Q: What does DFT-r2SCAN give for the (20-21) Co3Ga2Y surface (P6/mmm)?
A: The work function Φ is 4.24 eV.

Task: estimate the a model fitted to full electron-phonon transport (PBEsol, on bands fitted to HSE06's, with spin-orbit coupling) result for Ag2S3 (Fdd2).
Answer: peak n-type power factor (PF) 5.7 μW/(cm K²)

Task: estimate the DFT-r2SCAN result for ordered Mg0.25Cd0.75S (P-43m).
Answer: formation enthalpy -1.02 eV atom⁻¹

Q: What does DFT-r2SCAN give for AlB2W2 (Cmmm)?
A: The crystal density is 12.48 g/cc, the energy relative to competing phases is 50 meV/atom, the cohesive energy is 6.68 eV atom⁻¹ and the DOS(E_F) is 0.31 per eV per atom.

Task: estimate the DFT-r2SCAN result for the (11-20) CuGa2Sc3 surface (P-3m1).
Answer: surface energy γ 1.34 J/m2

Q: What does anisotropic Eliashberg theory in r2SCAN give for BaSn3Zn (I4mm)?
A: The Tc within anisotropic Migdal-Eliashberg theory at the r2SCAN level is 1.2 K.

Task: estimate the DFT-r2SCAN result for Mo4N3 (Imm2).
Answer: crystal density 9.27 g/cc, energy relative to competing phases 2 meV/atom and DOS(E_F) 0.41 per eV per atom

Q: What does r2SCANh give for GeLaS3 (P21/c) (remark: without LO-TO splitting)?
A: The maximum zone-center phonon frequency (no LO-TO splitting) is 426 cm⁻¹.